First-principles data

| Compound | Symmetry | Case | Functional | Cell parameter a [Å] | Lattice constant c [Å] | D_calc [g/cm3] | ⟨d_NN⟩ [Å] | Shortest Al–neighbor distance in the first coordination shell [Å] | Distance from Al to its farthest first-shell neighbor [Å] |
|---|---|---|---|---|---|---|---|---|---|
| CoAlGe | P4/nmm | (110) biaxial strain, ε = +2% | DFT-r2SCAN | 3.939 | 5.590 | 6.075 | 2.470 | 2.491 | 2.999 |